{"compound": "SiCl3N(CH3)2* dissociation to N(CH3)2* and SiCl3* on the silicon-terminated hexagonal MoSi2(10-11) surface", "method": "RPBE//rev-vdW-DF2", "remark": "the reactant is unbound in this method, so this means little", "barrier height from the adsorbed reactant to the transition state [eV]": 1.60}
{"compound": "reaction Ru(C2H5)Cp(CO)2* → Ru(C2H5)Cp(CO)* + CO* on Ru(0001) precovered with 7.5 H per nm²", "system": "A = 1.59 nm²", "method": "rev-vdW-DF2", "remark": "this method missed its lab check on clean surfaces' barriers", "barrier height from the adsorbed reactant to the transition state [eV]": 0.08, "transition-state energy referenced to the vapour-phase reactant [eV]": -2.51, "change in apparent activation energy relative to the clean surface, both measured from the gas phase [eV]": 0.17}
{"compound": "BO* → B* + O* on Al/Co-terminated CoAl(110)", "method": "r2SCAN+rVV10//rev-vdW-DF2", "remark": "the same calculation in rev-vdW-DF2 missed its lab check; the slab's lower magnetic state isn't used", "barrier height from the adsorbed reactant to the transition state [eV]": 1.49}
{"compound": "the reaction C2H4* → 2 CH2* on Ru/Si-terminated CsCl-type RuSi(110)", "method": "optB88-vdW//rev-vdW-DF2", "remark": "the same calculation in rev-vdW-DF2 missed its lab check", "barrier height from the adsorbed reactant to the transition state [eV]": 2.00, "transition-state energy referenced to the vapour-phase reactant [eV]": 1.08}
{"compound": "CH3C(CH2)N* dissociation to CH3C(CH)N* + H* at the (321) surface of molybdenum", "method": "rev-vdW-DF2", "remark": "this method missed its lab check", "barrier height from the adsorbed reactant to the transition state [eV]": 0.48}
{"compound": "the reaction SiHF3* → SiHF2* + F* on Si-terminated Mo3Si(110)", "method": "RPBE//rev-vdW-DF2", "barrier height from the adsorbed reactant to the transition state [eV]": 0.69, "transition-state energy referenced to the vapour-phase reactant [eV]": 0.56}
{"compound": "reaction C6H6* → cyclo[CCHCHCHCHCH]* + H* on Si-terminated C54-TiSi2(111)", "method": "RPBE//rev-vdW-DF2", "remark": "the reactant is unbound in this method, so this means little", "barrier height from the adsorbed reactant to the transition state [eV]": 1.25}
{"compound": "reaction Al(CH3CH(CH2)CH3)Cl2* → AlCl2* + CH3CH(CH2)CH3* on Al/Rh-terminated RhAl(110)", "method": "RPBE//rev-vdW-DF2", "remark": "an earlier saddle may be higher", "barrier height from the adsorbed reactant to the transition state [eV]": 0.41, "transition-state energy referenced to the vapour-phase reactant [eV]": -0.23}